Within r2SCAN, Ga3Zn4Mg2 (space group P-1, No. 2) is found to have a permittivity at 633 nm (ε1) of -24 and a permittivity at 633 nm (ε2) of 36.